Nb2BaNaO6 (space group Cmmm), O_i^{0} center, 30-atom supercell, referenced to the pure elements / DFT-LDA (remark: doubtful: it includes the strain energy of another functional's geometry) / energy of formation: -1.64 eV
AlTi2 (space group P63/mmc), (10-10) surface, 15.6 Å thick / DFT-LDA / work function: 4.07 eV
TaHfCa2N4 (space group P2/m) / DFT (PBEsol) / density of states N(E) averaged over approximately E_F ± 0.4 eV: 0.197 states/eV per atom
Ti2ZrN2O3 (space group C2/m), P_N center (next to 4 Ti), on 1 of 12 sublattice sites / vdW-DF2 / calculated largest spacing between adjacent energy levels near the Fermi level: 1.366 eV / calculated energy gap between occupied and unoccupied states: 1.366 eV
SnZnPdIr (space group I-4m2), (100) surface, 12.4 Å thick / DFT (PBEsol) / density of states N(E) averaged over approximately E_F ± 0.2 eV: 0.390 states/eV per atom
NbS2 (space group P-6m2), sheet, 2 layers / DFT-LDA / density of states N(E) averaged over approximately E_F ± 0.2 eV: 0.817 states/eV per atom
ordered GeSe0.25Te0.75 (space group Cm), As_Te center (site 2 of 2), on 1 of 9 sublattice sites / TPSS (remark: doubtful: it includes the strain energy of another functional's geometry) / substitution energy E_sub: 0.50 eV
InGa3P3As (space group Cm), S substituting for P (site 2 of 4), 1 in 12 / r2SCAN meta-GGA (remark: doubtful) / substitution energy E_sub: 0.63 eV